compound & system & theory & remark & segregation energy from a substitutional site in bulk Mo (negative if bound) [eV] \\
\hline
Be at the Σ5 (210)[001] symmetric tilt grain boundary in bcc Mo & substituting on the most compressed Mo site, one solute atom per 0.89 nm² & r2SCAN & this method missed its lab check & -0.64 \\